Calculated properties

amorphous oxide with a metal composition of In:Ga:Zn = 2:1:1, In atom (bonded to 6 O; 2.57 Å from the defect) at interstitial H (charge +1; as a hydroxyl; nearest metals Zn at 2.5 Å, Ga at 2.5 Å, In at 2.6 Å, Ga at 2.7 Å and In at 2.8 Å) by r²SCAN (remark: such values missed their lab check, which had only other elements; a learned potential made the glass) → ¹¹⁵In NQCC (C_Q) -55 MHz, electric-field-gradient (EFG) asymmetry η 0.51
a-InGaZnO₄, In atom (bonded to 6 O at 2.07 to 2.38 Å), sample 8, generated by quenching, no defect introduced by r2SCAN with semicore states (remark: such values missed their lab check, which had only other elements; a learned potential made the glass) → ¹¹⁵In NQCC (C_Q) -259 MHz
amorphous In-Zn oxide (In:Zn = 1:3), In atom (bonded to 6 O at 2.16 to 2.34 Å), defect-free, quenched sample 4 by HSE06 on r2SCAN geometries (remark: such values missed their lab check, which had only other elements; a learned potential made the glass) → ¹¹⁵In NQCC (C_Q) 133 MHz
amorphous oxide with a metal composition of In:Ga:Zn = 2:1:2, In atom (bonded to 5 O and 1 H; to 5 O without the defect; 2.11 Å from the defect) at an O vacancy holding one H (charge -1; as H on metal; the missing O was bonded to 3 In and 1 Ga; nearest metals Ga at 1.6 Å, In at 2.2 Å, In at 2.4 Å, In at 2.5 Å and Ga at 3.4 Å) by r²SCAN (remark: such values missed their lab check, which had only other elements; a learned potential made the glass; it may ionize in a larger cell; metals trap two of the electrons, and in HSE06 such forms are almost never as stable as charge +1; includes a lasting rearrangement of the glass) → ¹¹⁵In NQCC (C_Q) -234 MHz, electric-field-gradient (EFG) asymmetry η 0.73
amorphous InGaO_x (In/Ga = 3/1), In atom (bonded to 6 O; 2.87 Å from the defect) at interstitial H (charge -1; as a hydroxyl; nearest metals In at 2.6 Å, Ga at 2.8 Å, Ga at 2.8 Å, In at 2.9 Å and Ga at 3.0 Å) by HSE06 on r2SCAN geometries (remark: such values missed their lab check, which had only other elements; a learned potential made the glass; it may ionize in a larger cell; metals trap two of the electrons, and in HSE06 such forms are almost never as stable as charge +1) → ¹¹⁵In NQCC (C_Q) 139 MHz
amorphous oxide with a metal composition of In:Ga:Zn = 10:1:1, In atom (bonded to 4 O; 3.11 Å from the defect) at an O vacancy (charge +2; the missing O was bonded to 3 In; nearest metals In at 2.3 Å, In at 2.3 Å, In at 2.5 Å, In at 3.1 Å and In at 3.2 Å) by r²SCAN (remark: such values missed their lab check, which had only other elements; a learned potential made the glass) → ¹¹⁵In NQCC (C_Q) 171 MHz, electric-field-gradient (EFG) asymmetry η 0.67
a-In₂O₃, In atom (bonded to 5 O at 2.06 to 2.34 Å), sample 4, generated by quenching, no defect introduced by LAK on r2SCAN geometries (remark: such values missed their lab check, which had only other elements; a learned potential made the glass) → ¹¹⁵In NQCC (C_Q) -193 MHz
amorphous oxide with a metal composition of In:Ga:Zn = 4:2:3, In atom (bonded to 5 O; 3.58 Å from the defect) at interstitial H (charge +1; as a hydroxyl; nearest metals Zn at 2.4 Å, Zn at 2.5 Å, Zn at 2.6 Å, In at 2.8 Å and In at 3.6 Å) by LAK on r2SCAN geometries (remark: such values missed their lab check, which had only other elements; a learned potential made the glass; includes a lasting rearrangement of the glass; the sign means little, as η is near 1) → ¹¹⁵In NQCC (C_Q) 140 MHz